MgGaAlO4 (magnesium gallium aluminum oxide) in Imma, #74, -2.4% uniaxial strain along [100]
functional: PBE+D4
calculated direct band gap: 4.051 eV